DFT results

intermetallic Ta7TiAu4 (space group I4mm); PET-OMat-S (machine-learned potential); elastic constant C44: 69.94 GPa; Poisson's ratio (Hill): 0.357; longitudinal sound velocity v_l (polycrystalline): 3.965 km s⁻¹; transverse sound velocity v_t of the polycrystalline aggregate: 1.868 km s⁻¹; elastic Debye temperature θ_D: 239.6 K
LaBaO2Br (space group I4mm), on the lattice of LaPbO2Br; SevenNet-l3i5+D3(BJ) (machine-learned potential); elastic constant C44: 11.72 GPa; Poisson's ratio (Hill): 0.320; longitudinal sound velocity v_l (polycrystalline): 3.532 km s⁻¹; transverse sound velocity v_t of the polycrystalline aggregate: 1.817 km s⁻¹; elastic Debye temperature θ_D: 216.0 K